Simulation summary

rev-vdW-DF2//r²SCAN+rVV10 run on bulk AlF3 (R-3c), etch reaction AlF3(s) + 3 CH3COOH(g) → Al(CH3COO)3(g) + 3 HF(g) (remark: only r2SCAN+rVV10 has a lab check's verdict) finished: overall reaction energy, normalized per atom removed = 2.60 eV
rev-vdW-DF2//r²SCAN+rVV10 run on ZrO2(-111) (monoclinic, fluorinated surface, 18.0 F/nm²), reaction Zr* + 4 F* + 2 N2H4(g) → Zr vacancy + ZrF4(N2H4)2(g) at a top Zr atom (originally bonded to 6 F; already out on the surface, 6.4 Å from its lattice site), 1.33 nm² cell of a rebuilt version of the surface (remark: not checked against measurements; the surface has many rebuilt forms, and lower ones may exist; the surface is metastable, as it has a lower form) finished: overall reaction energy, normalized per atom removed = 0.04 eV
RPBE//r²SCAN+rVV10 run on CoCl2(10-14) with an extra CoCl2 formula unit, reaction Co* + 2 Cl* + THF(g) → CoCl2(THF)(g) at the added Co atom (originally bonded to 4 Cl), 1.49 nm² supercell (remark: not checked against measurements; its electronic state is in doubt) finished: overall reaction energy, normalized per atom removed = -0.20 eV